r2SCAN+rVV10 predicts that a neutral O monovacancy (V_{O}) (site 1 of 3) in double perovskite La2MnNiO6 (space group P21/c) (40-atom cell) has a net spin moment of the cell of 20 μB and a largest spin moment on one atom of 3.207 μB.

LDA gives Te-site Br (Br_{Te}) (6-fold site) in Te4O9 (space group R-3) (1 in 8) (remark: doubtful: the moment doesn't fit the electron count, so bands are partly filled on this k-mesh) a net spin moment of the cell of 0.706 μB and a largest spin moment on one atom of 0.094 μB.

HLE17 predicts that O-site P (P_{O}) (3-fold site) in magnesium orthovanadate (Mg3V2O8) (space group R-3m) (1 in 32) has a net spin moment of the cell of 0.975 μB and a largest spin moment on one atom of 0.365 μB.

SCAN+rVV10 gives O-site S (S_{O}) in H4CrO2Cl2 (space group C2/m) (1 in 6) (remark: not the ground state) a net spin moment of the cell of 12 μB and a largest spin moment on one atom of 3.716 μB.

sX-LDA predicts that Cu-site Cd (Cd_{Cu}) in Cu2InFeSe4 (space group I-42m) (1 in 8) has a net spin moment of the cell of 19.25 μB and a largest spin moment on one atom of 4.321 μB.

mBJ predicts that C substituting for N (next to 1 Ge, 1 Hf and 2 Si) in HfGe3Si2N8 (space group C2/m) (1 in 16) has a net spin moment of the cell of 1 μB and a largest spin moment on one atom of 0.419 μB.

HSE12s predicts that Ti-site Mn (Mn_{Ti}) (site 1 of 6) in Ti5O9 (space group P-1) (1 in 10) has a net spin moment of the cell of 7 μB and a largest spin moment on one atom of 4.227 μB.

PBEsol predicts that a neutral Li vacancy in Na2Li2ZrO4 (space group C2/m) (27-atom cell) has a net spin moment of the cell of 1 μB and a largest spin moment on one atom of 0.134 μB.

r2SCAN predicts that a neutral vanadium monovacancy (v_{V}) in TiVO3 (space group R32) (40-atom cell) (remark: doubtful: the moment doesn't fit the electron count, so bands are partly filled on this k-mesh) has a net spin moment of the cell of 2.394 μB and a largest spin moment on one atom of 1.795 μB.

AM05 gives Cl-site Se (Se_{Cl}) in matlockite-type calcium hydride chloride (1 in 16) a net spin moment of the cell of 1 μB and a largest spin moment on one atom of 0.600 μB.

PBEsol+D3(BJ) predicts that N substituting for O (site 1 of 4) in CdZn6O7 (space group C2) (7.14% N) has a net spin moment of the cell of 1 μB and a largest spin moment on one atom of 0.513 μB.

PBEsol gives Ge-site Ir (Ir_{Ge}) (site 1 of 2) in germanium disulphide (GeS2) (space group Fdd2) (16.7% Ir) a net spin moment of the cell of 1 μB and a largest spin moment on one atom of 0.349 μB.

LDA predicts that P-site C (C_{P}) in KPbP (space group P63mc) (25% C) (remark: doubtful) has a net spin moment of the cell of 0.225 μB and a largest spin moment on one atom of 0.052 μB.

PBEsol+SOC predicts that a neutral Al vacancy (3-fold site) in LuAl3C3 (space group P63/mmc) (56-atom cell) (remark: doubtful: the moment doesn't fit the electron count, so bands are partly filled on this k-mesh) has a net spin moment of the cell of 1.868 μB, a largest spin moment on one atom of 0.261 μB and a largest orbital moment on one atom, in size of 0.000 μB.

r2SCAN+rVV10 predicts that a neutral H interstitial in BaTiO3 (space group C2/m) (30-atom cell) has a net spin moment of the cell of 1 μB and a largest spin moment on one atom of 0.480 μB.

r2SCAN+rVV10 gives a neutral N monovacancy (V_{N}) (4-fold site) in LaCoN3 (space group P-1) (30-atom cell) a net spin moment of the cell of 3 μB and a largest spin moment on one atom of 1.809 μB.